First-principles data

With MACE-MPA-0+D3(BJ) (machine-learned potential), we obtain for Mg2Hg6S5Se3 (space group P3m1) (+2.4% biaxial strain in the (11-20) plane) an energy relative to the unstrained structure of 6.269 meV atom⁻¹ and an avg. in-plane stress (+ = tension) of 1.644 GPa.